{"compound": "Cu3Se2", "space_group": "R32", "system": "at 4 GPa", "method": "HSE06", "calculated VBM–CBM gap [eV]": 0.00}